First-principles data

With Boltzmann transport with scattering in proportion to the density of states (r²SCAN's bands fitted to HSE06's, with spin-orbit coupling), we obtain for rhombohedral ScSb₃Te₆ (R3̄m, #166) (temperature: 900, bands: hse06) a Seebeck coefficient without doping at 900 K, with scattering in proportion to the density of states of -216 μV/K.